DFT results

elementary reaction Si2H6* → SiH3SiH2* + H* on the Si-terminated (111) surface of C54-phase TiSi2 at a preadsorbed I coverage of 5.9 nm⁻², in-plane cell area 1.36 nm² by RPBE//rev-vdW-DF2 (remark: the layer has a lower arrangement that the search missed; the surface itself rearranges; the layer rearranges into a higher form than its reference, and a lower one may exist; it binds differently on the clean surface) → energy of the transition state less that on the clean surface, both relative to the gas 1.25 eV
reaction SiH3Cl* → SiH2Cl* + H* on Si-terminated PtSi(011) (axes b < a < c) precovered with 3.8 CH2CHCH2 per nm², in-plane cell area 1.58 nm² by optB88-vdW//rev-vdW-DF2 (remark: the same calculation in rev-vdW-DF2 missed its lab check on clean surfaces' barriers; it binds differently on the clean surface) → energy of the transition state less that on the clean surface, both relative to the gas 0.22 eV
transfer of one hydrogen atom from Si2H6* to the surface, leaving SiH3SiH2*, on Cl-modified CoSi(100) (Co/Si-terminated, 8.5 preadsorbed Cl/nm²), in-plane cell area 1.17 nm² by r2SCAN+rVV10//rev-vdW-DF2 (remark: the same calculation in rev-vdW-DF2 missed its lab check on clean surfaces' barriers; the layer rearranges into a higher form than its reference, and a lower one may exist; the slab's lower magnetic state isn't used; it binds differently on the clean surface) → energy of the transition state less that on the clean surface, both relative to the gas 3.12 eV
reaction Ru(C2H5)Cp(CO)2* → Ru(C2H5)Cp(CO)* + CO* on Ru(10-15) precovered with 8.9 CO per nm², in-plane cell area 1.69 nm² by rev-vdW-DF2 (remark: this method missed its lab check on clean surfaces' barriers; it binds differently on the clean surface) → energy of the transition state less that on the clean surface, both relative to the gas 1.65 eV
dissociation of adsorbed HCOOH into adsorbed COOH and H on Ir(111) at an EtCp precoverage of 1.2 nm⁻², in-plane cell area 1.61 nm² by rev-vdW-DF2 (remark: this method missed its lab check on clean surfaces' barriers; the clean surface's cell may differ in width) → energy of the transition state less that on the clean surface, both relative to the gas 0.03 eV
reaction AlH3(N(CH3)3)* → AlH2(N(CH3)3)* + H* on Al/Ir-terminated IrAl(110) precovered with 9.8 F per nm², in-plane cell area 1.02 nm² by rev-vdW-DF2 (remark: this method missed its lab check on clean surfaces' barriers; the layer has a lower arrangement that the search missed; the surface itself rearranges; counts from the reactant's rearranged layer; the top may be too high, as its layer is in a higher form than the reactant's; the search may have missed a lower arrangement of the layer; may include a further rebuilding of the surface; the clean surface's value is doubtful) → energy of the transition state less that on the clean surface, both relative to the gas -1.02 eV
reaction Rh(EtCp)(CO)2* + O* → Rh(cyclo[C(CHCH3)CHCHCHCH])(CO)2* + OH* on Rh(111) precovered with 7.6 O per nm², in-plane cell area 1.57 nm² by RPBE//rev-vdW-DF2 (remark: the layer has a lower arrangement that the search missed; the layer rearranges into a higher form than its reference, and a lower one may exist; the search may have missed a lower arrangement of the layer; the clean surface's cell may differ in width) → energy of the transition state less that on the clean surface, both relative to the gas 2.00 eV
the reaction MoH2Cp2* → MoH2(Cp)* + (Cp)* on Si-terminated tetragonal MoSi2(112) precovered with 7.3 H per nm², 1.65 nm² cell by r2SCAN+rVV10//rev-vdW-DF2 (remark: the same calculation in rev-vdW-DF2 missed its lab check on clean surfaces' barriers; the surface itself rearranges; the layer rearranges into a higher form than its reference, and a lower one may exist; DFT didn't follow the whole path; the clean surface's value is doubtful) → energy of the transition state less that on the clean surface, both relative to the gas 0.91 eV
the reaction CH2C(C)CH* → CH2CC* + CH* on Al-terminated RuAl(100) precovered with 1.9 tmm per nm², 1.07 nm² cell, tmm: trimethylenemethane by rev-vdW-DF2 (remark: this method missed its lab check on clean surfaces' barriers; the barrier may be far too high, as the path may not begin at the reactant's lowest pose) → energy of the transition state less that on the clean surface, both relative to the gas 0.03 eV
reaction Mo((CH3)3CN)2(N(CH3)2)2* → Mo(CH3C(CH2)(CH3)N)((CH3)3CN)(N(CH3)2)2* + H* on Mo(321) precovered with 16.2 B per nm², in-plane cell area 1.67 nm² by RPBE//rev-vdW-DF2 (remark: the barrier may be far too high, as the path may not begin at the reactant's lowest pose; the clean surface was searched harder than the layer) → energy of the transition state less that on the clean surface, both relative to the gas 0.71 eV
SiHCl3(ads) → SiHCl2(ads) + Cl(ads) on NbSi2(10-12) (Si termination, F precoverage 16.3 nm⁻²), in-plane cell area 1.53 nm² by optB88-vdW//rev-vdW-DF2 (remark: the same calculation in rev-vdW-DF2 missed its lab check on clean surfaces' barriers; the layer has a lower arrangement that the search missed; the barrier may be too high, as the path starts above the reactants' lowest state; the surface itself rearranges; the layer rearranges into a higher form than its reference, and a lower one may exist; may include a further rebuilding of the surface; the clean surface's value is doubtful) → energy of the transition state less that on the clean surface, both relative to the gas 4.31 eV
reaction Al(C2H5)3* → Al(C2H5)2* + C2H5* on Al/Rh-terminated RhAl(110) precovered with 9.9 F per nm², in-plane cell area 1.01 nm² by r2SCAN+rVV10//rev-vdW-DF2 (remark: the same calculation in rev-vdW-DF2 missed its lab check on clean surfaces' barriers; the layer has a lower arrangement that the search missed; the surface itself rearranges; counts from the reactant's rearranged layer; the top may be too high, as its layer is in a higher form than the reactant's; the search may have missed a lower arrangement of the layer; may include a further rebuilding of the surface; it binds differently on the clean surface) → energy of the transition state less that on the clean surface, both relative to the gas -0.62 eV
reaction SiCl4* → SiCl3* + Cl* on Si-terminated Mo3Si(110) precovered with 3.7 N(CH3)2 per nm², in-plane cell area 1.35 nm² by r2SCAN+rVV10//rev-vdW-DF2 (remark: the same calculation in rev-vdW-DF2 missed its lab check on clean surfaces' barriers; the search may have missed a lower arrangement of the layer; DFT didn't follow the whole path; the clean surface's value is doubtful) → energy of the transition state less that on the clean surface, both relative to the gas 0.95 eV
surface reaction SiH2Cl2* → SiH2Cl* + Cl* over Si-terminated TaSi2(10-12) with a preadsorbed Cl density of 9.2 per nm², in-plane cell area 1.53 nm² by r2SCAN+rVV10//rev-vdW-DF2 (remark: the same calculation in rev-vdW-DF2 missed its lab check on clean surfaces' barriers; the layer has a lower arrangement that the search missed; the surface itself rearranges; counts from the reactant's rearranged layer; the top may be too high, as its layer is in a higher form than the reactant's; may include a further rebuilding of the surface; the layer is metastable; only an estimate, as no saddle converged; it binds differently on the clean surface) → energy of the transition state less that on the clean surface, both relative to the gas 3.33 eV
decomposition of Si3H8* to SiH3SiH2SiH2* + H* over silicon-terminated tetragonal WSi2(112) with preadsorbed bromine (6.4 atoms/nm²), in-plane cell area 1.24 nm² by rev-vdW-DF2 (remark: this method missed its lab check on clean surfaces' barriers; the layer has a lower arrangement that the search missed; the surface itself rearranges; the layer rearranges into a higher form than its reference, and a lower one may exist; the saddle is mainly another motion than the bond's breaking; it binds differently on the clean surface) → energy of the transition state less that on the clean surface, both relative to the gas 0.96 eV
elementary step Al(CH3)3* ⟶ Al(CH3)2* + CH3* on Al3Ta(110) (Al termination) precovered with 3.6 N(CH3)2/nm², in-plane cell area 1.4 nm² by optB88-vdW//rev-vdW-DF2 (remark: the same calculation in rev-vdW-DF2 missed its lab check on clean surfaces' barriers; the saddle has no imaginary mode on a rigid slab; the layer rearranges into a higher form than its reference, and a lower one may exist; the barrier may be too low, as DFT didn't follow the whole path; the saddle is mainly another motion than the bond's breaking; it binds differently on the clean surface; the clean surface's value is doubtful) → energy of the transition state less that on the clean surface, both relative to the gas 1.02 eV
reaction Cu(dmap)2* → Cu(CH3N(CH3)CH2CH(CH2)O)(dmap)* + H* on Al-terminated θ-CuAl2(001) precovered with 15.9 Al per nm², 1.83 nm² cell, dmap: 1-dimethylamino-2-propoxide by rev-vdW-DF2 (remark: this method missed its lab check on clean surfaces' barriers; the surface itself rearranges; the clean surface was searched harder than the layer; only an estimate, as no saddle converged; it binds differently on the clean surface) → energy of the transition state less that on the clean surface, both relative to the gas 0.77 eV
the reaction SiH3Cl* → SiH2Cl* + H* on Si-terminated MnP-type RhSi(011) (axes b < a < c) precovered with 4.4 PF3 per nm², 1.58 nm² cell by r2SCAN+rVV10//rev-vdW-DF2 (remark: the same calculation in rev-vdW-DF2 missed its lab check on clean surfaces' barriers; it binds differently on the clean surface; the top lies below the separated reactants or products) → energy of the transition state less that on the clean surface, both relative to the gas 0.12 eV
transfer of one hydrogen atom from Ni(CH2CHCH2)2* to the surface, leaving Ni(CH2CHCH2)(CH2CHCH)*, on Cl-modified NiSi(111) (Ni/Si-terminated, 5.2 preadsorbed Cl/nm²), in-plane cell area 1.16 nm² by optB88-vdW//rev-vdW-DF2 (remark: the same calculation in rev-vdW-DF2 missed its lab check on clean surfaces' barriers; the barrier may be too high, as the path starts above the reactants' lowest state; the layer rearranges into a higher form than its reference, and a lower one may exist; the search may have missed a lower arrangement of the layer; it binds differently on the clean surface) → energy of the transition state less that on the clean surface, both relative to the gas 1.60 eV
the reaction CH3* → CH2* + H* on Al-terminated Al3Ti(110) precovered with 8.6 CH3 per nm², 1.4 nm² cell by r2SCAN+rVV10//rev-vdW-DF2 (remark: the same calculation in rev-vdW-DF2 missed its lab check on clean surfaces' barriers; the layer has a lower arrangement that the search missed; the surface itself rearranges; the layer rearranges into a lower form than its reference; the layer is metastable; only an estimate, as no saddle converged) → energy of the transition state less that on the clean surface, both relative to the gas 1.02 eV